formula, symmetry, theory, magnetization M [μ_B/atom]
NaLiO, "P2_13, #198", r²SCAN, 0.0